First-principles data

Mo12Ga2AlSi (space group Pmmm) / r2SCAN meta-GGA / plasma energy ħω_p: 4.40 eV / root mean square (RMS) electron velocity on the Fermi surface: 4.83 ×10⁵ m/s / ρ0 × λ: 12.8 ×10⁻¹⁶ Ω m² / minimum plasma frequency: 4.00 eV / largest principal plasma frequency: 4.60 eV / resistivity–mean free path product along the best axis: 11.7 ×10⁻¹⁶ Ω m²
ordered BaCu₂Sb₁.₅As₀.₅ (space group #115) / r2SCAN meta-GGA / unscreened Drude plasma energy: 4.28 eV / minimum unscreened ħω_p over polarizations: 2.30 eV / lowest plasmon energy: 12.29 eV / solar absorptance of an opaque sample: 50 % / visible transmittance T_vis at a film thickness of 10 nm: 41 % / spectral extent of optical hyperbolicity: 0.06 eV
Sr₂LaFe₂O₇ (space group #139) / HSE06 hybrid DFT / calculated Eg: 0.00 eV
Zr3Ni2Ga4 (space group C2/m) / r2SCAN meta-GGA / Fermi-level density of states: 0.51 per eV per atom
TbTmCu2O2Se2 (space group P4mm) / r2SCAN shifted to the HSE06 gap / n∞: 2.59 / high-frequency dielectric constant: 6.71 / refractive index n (λ = 589 nm): 2.77 / long-wavelength birefringence: 0.080 / Δn at 589 nm: 0.139 / E_onset (direct absorption, α = 1/μm): 2.40 eV
Ti₅CoNi₄ (space group #123) / r2SCAN meta-GGA / volume-specific absorption cross-section σ_abs/V of a small sphere in H₂O (400–700 nm): 11 μm²/μm³ / volume-specific absorption cross-section σ_abs/V of a small sphere in H₂O (700–1350 nm): 7.9 μm²/μm³
Ti₂NbGa₂ (space group #127) / r2SCAN meta-GGA / average QTAIM atomic volume of Ti: 11.4 Å^3 / average QTAIM atomic volume of Nb: 20.1 Å^3 / average QTAIM atomic volume of Ga: 19.5 Å^3
La₂PtGa₁₀ (space group #139) / r2SCAN meta-GGA / DOS(EF) (with SOC): 0.21 per eV per atom
Gd₃Cu₂Ge₄ (space group #12) / r2SCAN meta-GGA / average Gd Bader charge: 1.56 e / average Cu Bader charge: -0.49 e / average Ge Bader charge: -0.93 e
Sc₄C₂SbTe (space group #187) / r2SCAN meta-GGA / volume-specific absorption cross-section σ_abs/V of a small sphere in H₂O (400–700 nm): 20 μm²/μm³ / volume-specific absorption cross-section σ_abs/V of a small sphere in H₂O (700–1350 nm): 7.4 μm²/μm³
ScNbCo₂Sb₂ (space group #31) / r2SCAN meta-GGA / electron effective mass along c: 1.2 m0 / electron effective mass along the a axis: 1.7 m0 / electron effective mass me* along the b direction: 2.4 m0
ordered SnTe₀.₂Se₀.₈ (space group #79) / r2SCAN+rVV10 / effective mass of holes in the a–b plane: 0.26 m0 / mh* along c: 0.50 m0
Zr₄Ru₅Ga (space group #123) / r2SCAN meta-GGA / compression modulus: 196 GPa
La₃PuO₄Cl₄ (space group #25) / r2SCAN meta-GGA / electron DOS mass mde: 5.4 m0 / electron effective density of states (Nc) at 300 K: 3.1e+20 cm^-3 / splitting between the lowest CB and the next like-spin CB: 0.17 eV / spin splitting between the conduction band edges: 1.00 eV / effective mass of holes: 33 m0 / hole DOS effective mass: 10 m0
K2LaUTe4 (space group P2/m) / r2SCAN+rVV10 / electron DOS mass mde: 0.48 m0 / electron effective density of states (Nc) at 300 K: 8.3e+18 cm^-3 / splitting between the lowest CB and the next like-spin CB: 0.01 eV / spin splitting between the conduction band edges: 0.22 eV / effective mass of holes: 4.4 m0 / hole DOS effective mass: 3.3 m0
CsRbBeF₄ (space group #11) / r2SCAN meta-GGA / hole effective mass along the b axis: 3.6 m0 / mh at 29° to the (100) plane normal: 45 m0